crystal, symmetry, functional, remark, formation energy [eV per atom]
Ti4HfSiN2, "P-6m2, #187", RPA@r²SCAN, -, -1.06
Sc5Co4Cu, "P4/mmm, #123", SevenNet-0 (machine-learned potential), -, -0.38
InGaAl4Sb4As2, "Cm, #8", PBEsol, -, -0.16
Co8Al, "I4/mmm, #139", PBEsol, -, -0.10
TiAlPt10P2, "I4/mmm, #139", PET-MAD-S 1.6 (machine-learned potential), -, -0.69
Zn4SSe3, "Amm2, #38", r2SCAN, -, -0.87
CuAu-ordered InGaSb2, "P-4m2, #115", PBEsol, -, -0.08
Ni3ZnO7, R-3, HSE06, -, -0.85
C6H9N3Se2, "P21, #4", rVV10, -, -0.03
Sn2Ge2SeTe3, "Pm, #6", r²SCAN+rVV10, -, -0.18
scandium disilicide, "Fm-3m, #225", HSE06, doubtful: it includes the strain energy of another functional's geometry, 0.17
Hf2Mn4Al3, "P-3m1, #164", LDA, doubtful: it includes the strain energy of another functional's geometry, -0.24
Pb4Po3Te, "Pm-3m, #221", HSE06, -, -0.37
TaTi4S7Se3, P3m1, vdW-DF, doubtful: it includes the strain energy of another functional's geometry, -1.30
CaTaO3, I4/mcm, LDA, doubtful: it includes the strain energy of another functional's geometry, -3.34
Au6ZnGa, "Cmmm, #65", BLYP, doubtful: it includes the strain energy of another functional's geometry, 0.01